DFT results

- Cs₂CuAsBr₆ (space group P4/mmm, #123), at 3 GPa: PBEsol lattice constant a 5.147 Å, lattice constant c 10.33 Å, density 5.363 g/cm³, mean distance to the nearest neighbour 2.765 Å, shortest distance from As to its first shell of neighbours 2.573 Å, longest distance from As to its first shell of neighbours 2.603 Å
- TbAg₂Ga (space group Fm3̄m, #225), -2.4% strain along the [001] axis, no transverse cell relaxation: PBEsol mean distance to the nearest neighbour 2.895 Å, shortest distance from Ga to its first shell of neighbours 2.895 Å, longest distance from Ga to its first shell of neighbours 2.895 Å
- SnGeC6 (space group P-42m): PBEsol transverse speed of sound in a polycrystal 5.540 km/s, elastic Debye temperature 858.4 K
- Sc₂AlN₃ (space group Immm, #71), (001) plane strained biaxially by +1.5%: PBEsol (remark: without LO-TO splitting) top optical phonon 611 cm⁻¹